Ba$_{2}$Ga$_{6}$O$_{11}$ (Pnnm, orthorhombic)
functional: r2SCAN meta-GGA
shear modulus μ: 52 GPa
Young's modulus (Y): 134 GPa

MgHf3N4 (Pm-3m)
functional: r2SCAN meta-GGA
shear modulus μ: 191 GPa
Young's modulus (Y): 461 GPa

CaBe$_{2}$N$_{2}$ (P-3m1, trigonal)
functional: r2SCAN meta-GGA
shear modulus μ: 147 GPa
Young's modulus (Y): 339 GPa

Ni$_{6}$SiS$_{2}$ (I-4m2, tetragonal)
functional: r2SCAN meta-GGA
shear modulus μ: 67 GPa
Young's modulus (Y): 178 GPa

Fe2Be (I4/mmm)
functional: r2SCAN meta-GGA
shear modulus μ: 58 GPa
Young's modulus (Y): 155 GPa

3C-silicon carbide
functional: r2SCAN meta-GGA
shear modulus μ: 203 GPa
Young's modulus (Y): 470 GPa
observed: shear modulus 168 GPa (β, single crystal, unrelaxed, resolved on {111}<110> slip system, from measured elastic constants), Young's modulus 390 GPa (β, zincblende, approximate)

ordered Hf$_{0.5}$Ti$_{1.5}$C (P-3m1, trigonal)
functional: r2SCAN meta-GGA
shear modulus μ: 50 GPa
Young's modulus (Y): 135 GPa

RbSnBr$_{3}$ (rubidium tin bromide) (Pnma, orthorhombic)
functional: r2SCAN+rVV10
shear modulus μ: 9 GPa
Young's modulus (Y): 23 GPa

Mg4CdSe5 (Cmc21)
functional: r2SCAN meta-GGA
shear modulus μ: 17 GPa
Young's modulus (Y): 45 GPa

Pt8Si2P (C2/m)
functional: r2SCAN meta-GGA
shear modulus μ: 41 GPa
Young's modulus (Y): 116 GPa

NdNiIn$_{4}$ (Cmcm, orthorhombic)
functional: r2SCAN meta-GGA
shear modulus μ: 35 GPa
Young's modulus (Y): 92 GPa

WO(SO$_{4}$)$_{2}$ (P2$_{1}$/c, monoclinic)
functional: r2SCAN+rVV10
shear modulus μ: 12 GPa
Young's modulus (Y): 30 GPa

Ta$_{2}$Al$_{3}$ (C2/m, monoclinic)
functional: r2SCAN meta-GGA
shear modulus μ: 94 GPa
Young's modulus (Y): 234 GPa

Fe$_{5}$Pt$_{3}$ (Cmmm, orthorhombic)
functional: DFT (PBEsol)
shear modulus μ: 80 GPa
Young's modulus (Y): 212 GPa

Mn$_{5}$Ga$_{3}$ (P4/mmm, tetragonal)
functional: r2SCAN meta-GGA
shear modulus μ: 58 GPa
Young's modulus (Y): 138 GPa

Tl$_{3}$(CO$_{3}$)F (P2$_{1}$, monoclinic)
functional: r2SCAN+rVV10
shear modulus μ: 11 GPa
Young's modulus (Y): 30 GPa

AgCdAlTe3 (C2221)
functional: r2SCAN+rVV10
shear modulus μ: 16 GPa
Young's modulus (Y): 42 GPa

Ca2Al2SiO7 (P-421m)
functional: r2SCAN meta-GGA
shear modulus μ: 59 GPa
Young's modulus (Y): 150 GPa

BaPd$_{2}$GeAs (I4/mmm, tetragonal)
functional: r2SCAN meta-GGA
shear modulus μ: 36 GPa
Young's modulus (Y): 94 GPa

ScSbTe3 (P21/m)
functional: r2SCAN+rVV10
shear modulus μ: 15 GPa
Young's modulus (Y): 38 GPa

HfRuGe2 (Pbam)
functional: DFT (PBEsol)
shear modulus μ: 90 GPa
Young's modulus (Y): 232 GPa

HfTaN$_{2}$ (P4/mmm, tetragonal)
functional: r2SCAN meta-GGA
shear modulus μ: 149 GPa
Young's modulus (Y): 386 GPa

Ti$_{7}$Nb$_{8}$C$_{16}$Bi (P-1, triclinic)
functional: r2SCAN meta-GGA
shear modulus μ: 186 GPa
Young's modulus (Y): 452 GPa

ScFeCo$_{2}$ (Fm-3m, cubic)
functional: r2SCAN meta-GGA
shear modulus μ: 75 GPa
Young's modulus (Y): 192 GPa

Na$_{2}$Ca$_{3}$Cl$_{8}$ (R-3m, rhombohedral)
functional: r2SCAN meta-GGA
shear modulus μ: 7 GPa
Young's modulus (Y): 19 GPa

HfMoP (P-62m, hexagonal)
functional: r2SCAN meta-GGA
shear modulus μ: 129 GPa
Young's modulus (Y): 322 GPa

alpha-BiBr (C2/m)
functional: r2SCAN+rVV10
shear modulus μ: 9 GPa
Young's modulus (Y): 24 GPa

AcPt$_{3}$ (Pm-3m, cubic)
functional: r2SCAN meta-GGA
shear modulus μ: 41 GPa
Young's modulus (Y): 113 GPa

Pd$_{3}$Cu (I4/mmm, tetragonal)
functional: r2SCAN meta-GGA
shear modulus μ: 51 GPa
Young's modulus (Y): 140 GPa

ZrAgIn (P-6m2, hexagonal)
functional: r2SCAN meta-GGA
shear modulus μ: 54 GPa
Young's modulus (Y): 138 GPa

Ti$_{2}$GaGe$_{3}$ (Amm2, orthorhombic)
functional: r2SCAN meta-GGA
shear modulus μ: 86 GPa
Young's modulus (Y): 209 GPa

Ag$_{2}$MgGeSe$_{4}$ (I-4, tetragonal)
functional: r2SCAN meta-GGA
shear modulus μ: 14 GPa
Young's modulus (Y): 39 GPa